Relaxed structures from a DFT study of an ordered monolayer of the carboxylic acid C12H24O2 (R-COOH → RCOO* + ½ H2, R = undecyl) on bare Ta(110)

They can include metastable forms, forms that only their symmetry keeps from distorting, and reference structures, such as a clean host or a free molecule. Many lattices were held, and may come from another functional. Learned potentials proposed many of the starting structures, and made any amorphous part.

A slab (24 C, 46 H, 4 O and 20 Ta atoms), relaxed in rev-vdW-DF2 with the first 10 atoms held:
94
Lattice="6.6556 5.3786 0 -3.8032 2.6893 0 0 0 42" pbc="T T F"
Ta -1.902 1.345 1
Ta 0.951 1.345 1
Ta 0 4.034 1
Ta 2.852 4.034 1
Ta 1.902 6.723 1
Ta 0 0 3.329
Ta -0.951 2.689 3.329
Ta 1.902 2.689 3.329
Ta 0.951 5.379 3.329
Ta 3.803 5.379 3.329
Ta 2.871 4.026 5.618
Ta 1.913 6.741 5.593
Ta 0.936 1.348 5.674
Ta -1.91 1.371 5.671
Ta 0 4.026 5.651
Ta 1.949 2.695 7.94
Ta 0.999 5.404 7.877
Ta 3.835 5.446 7.939
Ta 6.577 5.373 8.007
Ta -0.934 2.765 8.092
O 0.678 3.788 9.294
O 4.09 7.038 9.407
O 3.361 3.07 9.472
O -0.346 1.261 9.698
C -0.581 4.376 9.792
C 5.065 6.027 9.796
H 3.768 4.819 10.971
C 4.711 5.376 11.116
C -0.638 4.163 11.283
H 5.483 4.612 11.326
H -0.621 3.08 11.472
H 1.061 1.666 11.749
H 1.952 3.197 11.745
H 0.318 4.571 11.675
C 2.019 2.135 12.036
H 4.007 7.245 11.95
C 4.547 6.343 12.296
H -1.117 1.304 12.647
H 2.783 5.378 13.092
C 2.266 2.014 13.54
C 3.774 5.716 13.458
H -1.412 3.637 13.798
H 4.296 4.803 13.811
H -0.567 5.184 13.777
H 0.218 2.141 14.231
H 1.075 3.689 14.229
H 3.112 7.614 14.253
C 1.197 2.612 14.447
C 3.581 6.681 14.628
H -2.084 1.601 15.023
H 1.732 5.843 15.386
C 2.734 6.121 15.77
C 1.536 2.417 15.924
H 2.518 2.886 16.13
H -2.13 4.027 16.12
H 3.189 5.182 16.144
H 5.957 5.368 16.544
H -0.479 2.502 16.709
H 0.366 4.055 16.724
C 0.505 2.972 16.903
C 2.582 7.109 16.927
H 3.588 7.368 17.317
H 4.505 3.674 17.704
C 1.719 6.597 18.079
C 0.901 2.737 18.359
H 1.043 1.652 18.524
H 1.892 3.199 18.541
H 2.132 5.639 18.454
H 5.028 5.868 18.847
H -1.091 2.823 19.201
H -0.226 4.363 19.238
C 5.425 4.906 19.232
C -0.096 3.275 19.383
H 2.642 7.818 19.604
H 3.527 4.242 20.038
C 4.557 4.436 20.398
C 0.329 2.995 20.823
H 1.133 6.155 20.774
H 0.446 1.903 20.961
H 1.335 3.426 20.995
H 4.16 6.418 21.153
C 4.512 5.445 21.546
H -1.647 3.134 21.68
H -0.722 4.632 21.763
C -0.636 3.536 21.876
H 5.542 5.619 21.911
H 2.575 4.89 22.384
C 3.622 5.013 22.71
H 3.954 4.048 23.13
C -0.219 3.194 23.305
H -0.162 2.101 23.451
H 0.776 3.608 23.541
H 3.633 5.754 23.525
H -0.932 3.594 24.043

A slab (24 C, 46 H, 4 O and 20 Ta atoms), relaxed in rev-vdW-DF2 with the first 10 atoms held:
94
Lattice="6.6556 5.3786 0 -3.8032 2.6893 0 0 0 42" pbc="T T F"
Ta -1.902 1.345 1
Ta 0.951 1.345 1
Ta 0 4.034 1
Ta 2.852 4.034 1
Ta 1.902 6.723 1
Ta 0 0 3.329
Ta -0.951 2.689 3.329
Ta 1.902 2.689 3.329
Ta 0.951 5.379 3.329
Ta 3.803 5.379 3.329
Ta 0.967 1.342 5.588
Ta -0.012 4.005 5.587
Ta 4.759 6.713 5.637
Ta 2.854 4.053 5.696
Ta 1.904 6.739 5.679
Ta 0.902 5.256 7.809
Ta 0.053 0.062 7.933
Ta 1.899 2.592 8.042
Ta 3.815 5.465 8.014
Ta -0.926 2.73 8.07
O 5.336 4.989 9.522
O 2.199 5.42 9.464
C 2.572 6.76 9.78
O 2.518 2.541 10.086
O -0.794 3.038 10.139
C -0.79 4.206 10.685
H 4.2 6.545 11.14
C 3.131 6.808 11.196
H 0.507 0.901 11.408
H 1.033 4.231 11.654
H 2.639 5.989 11.757
C -3.689 2.73 11.982
C -0.027 4.359 11.96
H 3.898 3.828 12.091
H 5.696 5.626 12.138
H -0.251 3.487 12.598
C 3.608 2.973 12.729
H 2.545 3.123 12.989
H -1.906 2.459 13.173
C -2.988 2.615 13.341
H 1.715 5.549 13.735
H 0.878 2.052 13.758
H 3.316 7.076 13.85
C 0.644 5.624 14.004
C 0.611 1.115 14.282
H 4.467 5.064 14.415
H -0.463 1.203 14.536
H 0.413 4.693 14.557
C 4.24 4.118 14.944
H 3.172 4.175 15.231
H -1.295 3.679 15.316
C -2.372 3.704 15.57
H 2.365 6.712 15.918
H -2.584 2.736 16.065
H 1.328 3.123 16.063
C 1.296 6.698 16.202
C 1.17 2.148 16.566
H 1.125 5.709 16.67
H 4.963 6.094 16.765
H 0.106 2.133 16.868
C 4.831 5.1 17.235
H -0.686 4.841 17.512
H 3.77 5.053 17.551
C 2.055 2.077 17.812
H 2.988 7.775 18.15
H -1.858 3.768 18.281
H 1.824 4.154 18.383
C 5.734 4.993 18.462
C 1.743 3.154 18.853
H 1.836 6.667 18.896
H -1.159 1.667 19.1
H 0.689 3.057 19.177
C 5.423 6.03 19.538
H 3.71 3.222 19.754
H 4.37 5.919 19.862
C 2.659 3.097 20.076
H 0.739 0.686 20.434
H -1.201 4.776 20.529
H 2.37 5.151 20.684
C -0.313 0.557 20.755
C 2.327 4.144 21.141
H 2.481 7.604 21.18
H -0.566 2.596 21.419
H 1.282 4.01 21.474
C -0.642 1.577 21.844
H 4.311 4.245 22.044
H -1.698 1.456 22.149
C 3.263 4.089 22.348
H 1.325 1.57 22.79
H 3.208 3.108 22.849
C 0.264 1.457 23.068
H 3.01 4.859 23.095
H 0.151 0.469 23.546
H 0.032 2.223 23.825

A slab (24 C, 46 H, 4 O and 20 Ta atoms), relaxed in rev-vdW-DF2 with the first 10 atoms held:
94
Lattice="6.6556 5.3786 0 -3.8032 2.6893 0 0 0 42" pbc="T T F"
Ta -1.902 1.345 1
Ta 0.951 1.345 1
Ta 0 4.034 1
Ta 2.852 4.034 1
Ta 1.902 6.723 1
Ta 0 0 3.329
Ta -0.951 2.689 3.329
Ta 1.902 2.689 3.329
Ta 0.951 5.379 3.329
Ta 3.803 5.379 3.329
Ta 0.958 1.354 5.603
Ta -0.006 4.033 5.65
Ta 4.756 6.716 5.581
Ta 2.843 4.031 5.691
Ta 1.908 6.717 5.671
Ta 1.877 2.608 7.942
Ta -3.778 2.672 7.941
Ta 3.841 5.454 7.939
Ta -0.951 2.634 7.96
Ta 0.934 5.371 7.985
O 5.226 4.536 9.396
O 2.479 5.194 9.525
O -0.708 5.181 9.739
C 2.677 6.585 9.735
O -0.599 2.955 10.043
C -0.387 4.142 10.47
H 4.264 6.494 11.098
C 3.203 6.791 11.145
H 0.67 0.883 11.192
H 1.405 4.28 11.504
C -3.557 2.773 11.83
C 0.325 4.331 11.763
H 2.703 6.04 11.786
H 4.112 3.804 11.928
H 5.84 5.723 11.988
H 0.116 3.442 12.379
C 0.042 5.614 12.541
H 2.764 3.001 12.752
H -1.747 2.604 12.998
C -2.833 2.704 13.183
H 0.975 2.135 13.64
H 1.903 5.534 13.638
H 3.525 7.147 13.696
C 0.82 5.598 13.855
C 0.722 1.182 14.139
H 4.579 5.042 14.235
H -0.356 1.238 14.382
H 0.575 4.668 14.404
C 4.365 4.098 14.773
H 3.292 4.131 15.044
H -1.192 3.757 15.187
C -2.271 3.767 15.434
H 2.479 6.74 15.77
H -2.476 2.792 15.918
H 1.398 3.18 15.94
C 1.407 6.711 16.043
C 1.251 2.2 16.435
H 1.248 5.724 16.521
H 5.037 6.111 16.586
H 0.185 2.169 16.734
C 4.912 5.118 17.062
H -0.609 4.909 17.386
H 3.849 5.059 17.367
C 2.132 2.135 17.684
H 3.06 7.816 17.996
H -1.773 3.825 18.152
H 1.882 4.21 18.254
C 5.804 5.031 18.299
C 1.808 3.208 18.724
H 1.908 6.709 18.742
H -1.102 1.709 18.919
H 0.753 3.104 19.044
C 5.479 6.076 19.364
H 3.772 3.287 19.628
H 4.425 5.963 19.68
C 2.721 3.159 19.949
H 0.788 0.744 20.273
H -1.136 4.84 20.404
C -0.265 0.614 20.588
H 2.427 5.213 20.553
C 2.384 4.206 21.011
H 2.53 7.662 21.018
H -0.529 2.654 21.242
H 1.337 4.071 21.341
C -0.605 1.637 21.671
H 4.366 4.311 21.919
H -1.663 1.514 21.969
C 3.317 4.153 22.22
H 1.356 1.645 22.628
H 3.263 3.172 22.721
C 0.294 1.523 22.9
H 3.061 4.922 22.967
H 0.187 0.534 23.376
H 0.051 2.287 23.656

A slab (24 C, 46 H, 4 O and 20 Ta atoms), relaxed in rev-vdW-DF2 with the first 10 atoms held:
94
Lattice="6.6556 5.3786 0 -3.8032 2.6893 0 0 0 42" pbc="T T F"
Ta -1.902 1.345 1
Ta 0.951 1.345 1
Ta 0 4.034 1
Ta 2.852 4.034 1
Ta 1.902 6.723 1
Ta 0 0 3.329
Ta -0.951 2.689 3.329
Ta 1.902 2.689 3.329
Ta 0.951 5.379 3.329
Ta 3.803 5.379 3.329
Ta 0.959 1.351 5.603
Ta 4.755 6.716 5.579
Ta -0.005 4.032 5.652
Ta 2.845 4.03 5.692
Ta 1.908 6.717 5.67
Ta 1.881 2.603 7.944
Ta -3.777 2.671 7.941
Ta 3.842 5.454 7.939
Ta -0.952 2.629 7.965
Ta 0.935 5.373 7.987
O 5.224 4.531 9.394
O 2.481 5.192 9.525
O -0.705 5.183 9.745
C 2.676 6.584 9.735
O -0.606 2.956 10.048
C -0.389 4.142 10.476
H 4.263 6.505 11.1
C 3.198 6.791 11.145
H 0.627 0.89 11.2
H 1.405 4.303 11.506
C -3.578 2.769 11.837
C 0.325 4.324 11.769
H 2.705 6.033 11.783
H 4.04 3.793 11.973
H 5.816 5.696 12.01
H 0.139 3.419 12.368
C 0.014 5.583 12.575
H 2.739 2.926 12.81
H -1.751 2.649 12.989
C -2.838 2.704 13.183
H 1.9 5.59 13.634
H 0.871 2.124 13.684
H 3.561 7.126 13.68
C 0.82 5.576 13.873
C 0.679 1.149 14.167
H 4.442 4.999 14.329
H -0.396 1.146 14.435
H 0.65 4.614 14.395
C 4.307 4.024 14.839
H 3.241 3.976 15.133
H -1.208 3.828 15.167
C -2.277 3.746 15.439
H 2.445 6.767 15.788
H -2.394 2.74 15.887
H 1.253 3.122 16.037
C 1.385 6.656 16.086
C 1.19 2.114 16.492
H 1.308 5.646 16.534
H 4.899 6.022 16.703
H 0.138 1.994 16.813
C 4.845 5.008 17.147
H -0.649 4.906 17.396
H 3.794 4.875 17.468
C 2.106 2.06 17.716
H 3.009 7.781 18.045
H -1.728 3.731 18.152
H 1.765 4.099 18.361
C 5.764 4.936 18.365
C 1.748 3.081 18.797
H 1.928 6.6 18.785
H -1.212 1.587 19.042
H 0.705 2.915 19.129
C 5.411 5.94 19.461
H 3.722 3.21 19.677
H 4.364 5.781 19.783
C 2.68 3.034 20.008
H 0.727 0.645 20.352
H -1.131 4.702 20.438
C -0.319 0.48 20.674
H 2.325 5.061 20.668
C 2.318 4.042 21.099
H 2.508 7.519 21.085
H -0.624 2.501 21.369
H 1.278 3.865 21.429
C -0.673 1.474 21.779
H 4.299 4.182 22.004
H -1.725 1.322 22.084
C 3.256 3.987 22.304
H 1.296 1.51 22.719
H 3.231 2.993 22.781
C 0.24 1.358 22.998
H 2.98 4.731 23.069
H 0.16 0.359 23.457
H -0.014 2.102 23.77

A slab (24 C, 46 H, 4 O and 20 Ta atoms), relaxed in rev-vdW-DF2 with the first 10 atoms held:
94
Lattice="6.6556 5.3786 0 -3.8032 2.6893 0 0 0 42" pbc="T T F"
Ta -1.902 1.345 1
Ta 0.951 1.345 1
Ta 0 4.034 1
Ta 2.852 4.034 1
Ta 1.902 6.723 1
Ta 0 0 3.329
Ta -0.951 2.689 3.329
Ta 1.902 2.689 3.329
Ta 0.951 5.379 3.329
Ta 3.803 5.379 3.329
Ta 0.006 4.033 5.63
Ta 2.867 4.018 5.601
Ta 1.926 6.741 5.623
Ta 0.927 1.331 5.668
Ta -1.906 1.357 5.678
Ta 1.928 2.7 7.917
Ta 0.973 5.39 7.89
Ta 3.809 5.396 7.922
Ta -0.906 2.782 8
Ta 6.581 5.382 8.078
O 0.618 3.763 9.318
O 3.325 3.06 9.464
O 3.743 6.707 9.575
O -0.566 1.377 9.679
C -0.666 4.356 9.732
C 4.943 5.98 9.854
H 4.026 4.506 11.05
C -1.003 4.125 11.178
C 4.842 5.234 11.168
H -1.322 3.083 11.312
H 1.966 7.336 11.293
H 1.912 2.066 11.369
H 0.942 5.025 11.606
C 0.147 4.478 12.146
H 4.142 7.082 12.093
C 4.574 6.116 12.408
H 0.619 3.548 12.508
H -0.05 1.441 12.73
H 3.129 3.602 12.989
H 3.787 5.636 13.018
C -0.87 0.973 13.31
C -0.305 5.311 13.344
H 6.177 5.374 13.652
H 2.631 2.137 13.831
H 1.691 5.948 13.879
H -1.496 2.848 14.188
C 0.804 5.505 14.374
C -1.221 1.832 14.525
H 1.131 4.513 14.741
H 4.52 6.802 15
H 0.81 2.302 15.126
H 3.98 4.711 15.219
C -0.122 1.916 15.583
C 4.206 3.685 15.564
H 0.119 0.896 15.94
H 3.26 3.302 15.997
H 2.427 6.771 16.221
H -0.668 3.833 16.429
C 1.471 6.417 16.655
C -0.507 2.794 16.773
H 1.668 5.386 17.009
H -1.485 2.458 17.172
H 1.507 3.106 17.513
H 4.763 5.652 17.508
C 4.899 4.607 17.846
C 0.521 2.782 17.904
H 3.912 4.29 18.239
H 0.667 1.741 18.254
H 3.114 7.564 18.587
H 0.027 4.714 18.749
C 2.124 7.248 18.975
C 0.13 3.665 19.088
H 2.255 6.198 19.303
H -0.875 3.368 19.449
H -1.209 1.098 19.861
H 2.129 3.89 19.894
C 5.552 5.421 20.179
C 1.121 3.597 20.25
H 4.551 5.119 20.545
H 1.218 2.547 20.587
H -2.907 2.968 20.965
H 0.66 5.528 21.105
C 6.558 5.33 21.327
C 0.728 4.475 21.438
H 2.876 6.961 21.619
H -0.29 4.201 21.772
H -0.625 1.842 22.284
H 2.726 4.634 22.303
C -0.504 0.777 22.546
C 1.701 4.364 22.611
H 1.736 3.332 22.998
H 5.189 5.806 22.956
H 0.246 0.711 23.35
H 1.414 5.027 23.442

A slab (24 C, 46 H, 4 O and 20 Ta atoms), relaxed in rev-vdW-DF2 with the first 10 atoms held:
94
Lattice="6.6556 5.3786 0 -3.8032 2.6893 0 0 0 42" pbc="T T F"
Ta -1.902 1.345 1
Ta 0.951 1.345 1
Ta 0 4.034 1
Ta 2.852 4.034 1
Ta 1.902 6.723 1
Ta 0 0 3.329
Ta -0.951 2.689 3.329
Ta 1.902 2.689 3.329
Ta 0.951 5.379 3.329
Ta 3.803 5.379 3.329
Ta 0.952 1.303 5.606
Ta 0.015 4.022 5.585
Ta 2.86 4.045 5.613
Ta 1.911 6.747 5.697
Ta 4.745 6.715 5.713
Ta 1.94 2.614 7.837
Ta 0.895 5.347 7.908
Ta -0.878 2.699 7.967
Ta 3.661 5.313 8.034
Ta -3.697 2.714 8.083
O 0.855 3.7 9.321
O 3.194 3.589 9.417
O -0.815 1.262 9.569
C 2.046 4.451 9.711
O 3.526 6.73 9.658
C -1.94 2.058 9.881
C 1.927 4.854 11.159
H 0.995 5.447 11.22
C -1.87 2.616 11.285
H -1.092 3.395 11.335
H 2.748 5.538 11.415
H -2.838 3.109 11.474
H 1.288 2.849 11.704
H 4.803 5.894 11.882
C 1.872 3.678 12.143
C -1.606 1.5 12.324
H 2.893 3.289 12.307
H -0.525 1.459 12.549
H 0.17 4.278 13.33
H 3.187 7.07 13.402
C 1.249 4.079 13.483
C 4.272 7.044 13.627
H 1.688 5.036 13.831
H -2.143 2.645 14.084
H 1.111 2.034 14.163
H 4.355 4.949 14.173
C 1.42 3.018 14.568
C 4.56 5.935 14.64
H 2.495 2.92 14.816
H 5.64 5.936 14.885
H -0.456 3.313 15.605
H 2.668 6.022 15.692
C 0.625 3.294 15.845
C 3.749 6.066 15.929
H 0.871 4.306 16.224
H 3.921 7.071 16.364
H 0.708 1.247 16.534
H 3.938 3.996 16.544
C 0.884 2.262 16.943
C 4.086 5.006 16.978
H 1.954 2.291 17.227
H 5.161 5.073 17.233
H -1.048 2.379 17.914
H 2.179 5.044 18.004
C 0.022 2.451 18.191
C 3.254 5.138 18.253
H 0.164 3.478 18.585
H 3.379 6.161 18.662
H 0.215 0.414 18.892
H 3.504 3.096 18.925
C 0.334 1.44 19.295
C 3.616 4.12 19.334
H 1.399 1.529 19.583
H 4.686 4.227 19.595
H -1.608 1.495 20.253
H 1.697 4.146 20.334
C -0.542 1.596 20.538
C 2.767 4.256 20.598
H -0.433 2.625 20.935
H 2.873 5.284 20.999
H 2.527 7.635 21.243
H -0.784 4.914 21.284
C -0.213 0.593 21.644
C 3.125 3.249 21.69
H 0.852 0.694 21.922
H 0.389 6.05 21.955
H 4.499 6.02 22.639
H 1.194 3.269 22.708
C 2.264 3.394 22.944
C 5.568 6.135 22.887
H -0.958 1.757 23.333
H 2.388 4.393 23.395
H 2.529 2.647 23.709
H 5.817 5.39 23.659

A slab (12 C, 23 H, 2 O and 12 Ta atoms), relaxed in rev-vdW-DF2 with the first 6 atoms held:
49
Lattice="4.754 2.6893 0 -3.8032 2.6893 0 0 0 42" pbc="T T F"
Ta -1.902 1.345 1
Ta 0.951 1.345 1
Ta 0 4.034 1
Ta 0 0 3.329
Ta -0.951 2.689 3.329
Ta 1.902 2.689 3.329
Ta 2.862 4.012 5.611
Ta 0.965 1.333 5.672
Ta 0.007 4.023 5.666
Ta -0.975 2.61 7.895
Ta 1.94 2.705 7.954
Ta 0.892 5.32 8.006
O 0.529 3.614 9.386
O 2.058 1.196 9.452
C 3.289 1.86 9.757
H -0.165 1.317 11.019
C 3.303 2.273 11.205
H 2.362 2.835 11.354
H -3.132 2.558 11.593
C -0.276 0.434 11.679
H -0.582 4.042 11.82
C -0.496 0.89 13.125
H 0.781 2.638 13.06
H -1.449 1.455 13.178
H 1.579 1.187 13.678
C 0.625 1.75 13.704
H 4.11 2.69 13.77
C 0.339 2.207 15.135
H 1.619 3.955 15.096
H -0.615 2.772 15.154
H 2.4 2.504 15.732
C 1.447 3.07 15.74
H 0.172 1.319 15.777
H -2.345 2.598 17.132
C 1.144 3.532 17.166
H 0.189 4.095 17.173
H -1.55 1.151 17.754
H 0.973 2.647 17.809
C 2.247 4.398 17.773
H -1.56 3.938 19.114
C -2.796 2.167 19.203
H -3.764 2.708 19.229
H -0.737 2.517 19.756
C -1.699 3.064 19.778
H 1.826 3.971 19.856
H 0.878 1.431 21.242
C -1.989 3.54 21.2
H 2.623 1.493 21.585
H -2.097 2.687 21.89

A slab (12 C, 23 H, 2 O and 12 Ta atoms), relaxed in rev-vdW-DF2 with the first 6 atoms held:
49
Lattice="4.754 2.6893 0 -3.8032 2.6893 0 0 0 42" pbc="T T F"
Ta -1.902 1.345 1
Ta 0.951 1.345 1
Ta 0 4.034 1
Ta 0 0 3.329
Ta -0.951 2.689 3.329
Ta 1.902 2.689 3.329
Ta 0.974 1.347 5.61
Ta -1.885 1.339 5.671
Ta 0.011 4.034 5.666
Ta 0.067 0.056 7.892
Ta 1.898 2.658 7.952
Ta -0.918 2.772 8.006
O 3.364 3.053 9.449
O 0.57 3.683 9.389
C -0.659 4.36 9.755
H -2.267 2.431 11.015
C -1.049 4.214 11.202
H 1.914 2.229 11.347
H -0.625 2.114 11.592
C -1.469 2.825 11.676
H -0.209 4.594 11.821
C -1.973 2.886 13.121
H 1.553 3.792 13.057
H 0.983 0.911 13.173
H 3.184 3.52 13.679
C 2.337 4.234 13.702
H -1.183 3.317 13.767
H 0.58 2.57 15.097
C 1.808 4.354 15.132
H 0.96 5.068 15.149
H 2.21 2.312 15.728
C 1.361 3.024 15.739
H -2.164 2.117 15.774
H -0.399 1.376 17.138
C 0.83 3.157 17.166
H -0.02 3.867 17.177
H 1.235 1.114 17.75
C 0.388 1.827 17.775
H 1.61 3.615 17.806
H 3.376 2.867 19.129
C -0.131 1.942 19.209
H -0.969 2.667 19.242
C -0.595 0.604 19.785
H -3.558 2.575 19.751
H 0.662 2.366 19.857
C 3.631 3.399 21.215
H 2.76 4.074 21.268
H 3.317 2.417 21.604
H -0.352 1.109 21.894

A slab (12 C, 23 H, 2 O and 12 Ta atoms), relaxed in rev-vdW-DF2 with the first 6 atoms held:
49
Lattice="4.754 2.6893 0 -3.8032 2.6893 0 0 0 42" pbc="T T F"
Ta -1.902 1.345 1
Ta 0.951 1.345 1
Ta 0 4.034 1
Ta 0 0 3.329
Ta -0.951 2.689 3.329
Ta 1.902 2.689 3.329
Ta 0.933 1.364 5.616
Ta -0.006 4.049 5.663
Ta 2.834 4.04 5.669
Ta 0.025 0.06 7.932
Ta -0.902 2.739 7.962
Ta 1.844 2.678 7.965
O -0.519 4.517 9.3
O 1.686 4.083 9.572
C 0.422 3.484 9.74
H 0.933 1.074 10.928
H -1.027 2.75 11.066
C 0.041 3.029 11.125
C 0.803 1.846 11.71
H 0.1 3.903 11.805
H 1.813 2.159 12.028
H -0.962 0.906 12.481
C 0.01 1.26 12.88
H -2.828 2.01 12.937
H -0.238 2.068 13.595
C -3.133 2.805 13.642
H -2.203 3.161 14.125
H -0.246 4.568 14.194
C 0.679 4.915 14.697
H 1.579 2.95 14.852
H 4.161 3.036 15.379
C 1.254 3.766 15.523
H -0.655 2.88 16.013
H 2.166 4.111 16.048
C 0.254 3.226 16.545
H 1.106 1.246 16.769
H -0.08 4.055 17.197
C 0.79 2.088 17.414
H -1.148 1.271 17.914
H 1.704 2.428 17.937
C -0.229 1.597 18.442
H -3.226 2.293 18.686
H -0.536 2.444 19.084
C 0.27 0.453 19.325
H 3.066 2.32 19.83
H 1.183 0.776 19.859
C 3.979 2.674 20.338
H -1.071 0.807 21.013
H 0.554 4.536 20.961

A slab (12 C, 23 H, 2 O and 12 Ta atoms), relaxed in rev-vdW-DF2 with the first 6 atoms held:
49
Lattice="4.754 2.6893 0 -3.8032 2.6893 0 0 0 42" pbc="T T F"
Ta -1.902 1.345 1
Ta 0.951 1.345 1
Ta 0 4.034 1
Ta 0 0 3.329
Ta -0.951 2.689 3.329
Ta 1.902 2.689 3.329
Ta 2.828 4.009 5.622
Ta 0.954 1.348 5.656
Ta 0.011 4.047 5.687
Ta -1.03 2.658 7.85
Ta 1.932 2.672 7.983
Ta -0.008 0.03 8.074
O 0.405 1.809 9.327
O 1.097 3.948 9.595
C -0.075 3.147 9.798
H -1.871 1.451 11.098
C -0.538 3.16 11.237
H -1.317 3.939 11.337
H -0.256 1.07 11.72
C -1.067 1.821 11.759
H 0.318 3.489 11.862
H 1.967 2.822 13.136
C -1.594 1.941 13.19
H -2.449 2.645 13.207
H -0.817 2.396 13.836
H 3.591 2.595 13.79
C 2.729 3.291 13.789
H 0.965 1.616 15.16
C 2.172 3.414 15.207
H 1.313 4.114 15.205
C 1.734 2.079 15.809
H -1.212 4.065 15.805
H 2.935 3.88 15.861
H -0.048 0.428 17.189
C 1.189 2.204 17.232
H 0.339 2.914 17.239
C 0.741 0.87 17.83
H -2.218 2.842 17.799
H 1.963 2.659 17.88
H -0.097 4.611 19.169
C 0.224 0.977 19.265
H -0.603 1.714 19.306
H 1.521 4.288 19.788
C 0.692 5.018 19.829
H 1.023 1.384 19.916
C 3.967 2.43 21.259
H 3.118 3.131 21.321
H -0.18 4.142 21.634
H -0.005 0.107 21.945

A slab (24 C, 46 H, 4 O and 28 Ta atoms), relaxed in rev-vdW-DF2 with the first 14 atoms held:
102
Lattice="-9.5081 2.6893 0 -0.9508 -5.3786 0 0 0 42" pbc="T T F"
Ta -2.852 -4.034 1
Ta -9.508 -1.345 1
Ta -6.656 -1.345 1
Ta -3.803 -1.345 1
Ta -0.951 -1.345 1
Ta -7.606 1.345 1
Ta -4.754 1.345 1
Ta -7.606 -2.689 3.329
Ta -4.754 -2.689 3.329
Ta -1.902 -2.689 3.329
Ta -8.557 0 3.329
Ta -5.705 0 3.329
Ta -2.852 0 3.329
Ta 0 0 3.329
Ta -3.793 -1.365 5.616
Ta -9.517 -1.347 5.617
Ta -6.656 -1.325 5.595
Ta -2.854 -4.045 5.673
Ta -0.946 -1.336 5.686
Ta -4.751 1.33 5.687
Ta -7.619 1.353 5.674
Ta -7.519 -2.609 7.919
Ta -4.698 -2.632 7.946
Ta -8.655 -0.051 7.938
Ta -2.925 -0.073 7.945
Ta -1.959 -2.763 7.954
Ta -10.313 -2.671 8.043
Ta -5.852 -0.078 7.961
O -2.372 -4.551 9.321
O -6.555 1.23 9.427
O -4.574 -4.018 9.531
O -8.886 1.271 9.626
C -3.29 -3.464 9.709
C -7.696 1.996 9.799
H -4.284 -1.205 10.617
H -9.51 -0.998 10.838
C -3.02 -2.9 11.08
H -2.013 -2.443 11.067
C -8.414 -2.818 11.185
H -7.387 -2.407 11.175
C -4.055 -1.849 11.491
C -9.377 -1.736 11.654
H -2.988 -3.73 11.814
H -5.006 -2.347 11.757
H -0.866 -4.859 11.852
H -7.456 1.707 11.896
H -4.802 0.746 12.157
H -2.615 -0.49 12.334
H -0.398 -1.858 12.53
C -3.569 -0.966 12.636
H -7.84 -0.608 12.659
C -8.845 -1.013 12.894
C -4.566 0.12 13.041
H -5.521 -0.351 13.349
C -9.744 0.127 13.369
H -3.326 -1.59 13.518
H -1.234 -2.965 13.63
H -8.695 -1.738 13.717
H -6.236 -2.652 13.813
H -4.042 -3.906 13.866
H -0.814 0.01 14.196
C -4.039 0.992 14.181
H -8.197 1.324 14.295
C -9.184 0.896 14.565
C -5.963 -3.31 14.66
C -0.602 -0.674 15.042
H -3.769 0.343 15.037
H -5.955 1.59 14.989
H -1.58 -1.111 15.326
H -8.992 0.196 15.401
H -4.456 -1.986 15.471
H -6.648 -0.733 15.476
C -5.397 -2.467 15.804
H -2.222 -3.496 15.854
H -9.549 -2.091 15.923
C -1.002 -5.245 16.217
C -6.357 -1.394 16.315
H -5.111 -3.133 16.64
C -1.964 -4.161 16.701
H -7.293 -1.875 16.662
H -2.917 -4.633 17.014
H -4.84 -0.068 17.113
H -7.021 1.187 17.098
H -9.322 2.14 17.055
H -2.663 -1.596 17.478
C -5.781 -0.546 17.451
H -9.981 -0.146 17.536
C -1.417 -3.319 17.853
C -6.745 0.533 17.946
C -2.398 -2.248 18.331
H -5.5 -1.202 18.297
H -7.685 0.052 18.277
H -3.341 -2.735 18.643
H -1.151 -3.979 18.701
H -6.182 -3.515 18.779
C -6.173 1.377 19.083
H -0.909 -0.907 19.195
H -7.823 -3.209 19.395
C -1.854 -1.398 19.479
H -2.566 -0.61 19.774
H -5.955 0.755 19.967
H -1.65 -2.017 20.368
